We ran RPBE//r2SCAN+rVV10 on the removal of one surface atom as SiI2(g) on initially bare Si(111), with adatoms and rest atoms (2×2), after adsorbing 5.2 I per nm² (1.53 nm² cell) (remark: not checked against measurements; a rebuilt layer, which a real surface needn't reach; an upper bound) and found that its removal energy (at the easiest site found, with any ligands taken from the surface) is 2.37 eV.
When the removal of one surface atom as GeCl4(g) on Ge(111) terminated with 1 ML Cl (one per top Ge atom) and carrying an extra 3.2 Cl/nm² (surface area of 1.25 nm² per cell) is calculated with RPBE//r2SCAN+rVV10 (remark: not checked against measurements; a rebuilt layer, which a real surface needn't reach; an upper bound), the removal energy (at the easiest site found, with any ligands taken from the surface) is -0.02 eV.